| crystal | functional | remark | shortest Rh-Rh distance [Å] |
|---|---|---|---|
| the Σ21 (541)[-111] symmetric tilt grain boundary in fcc Rh | r²SCAN | a lower structure may exist | 2.34 |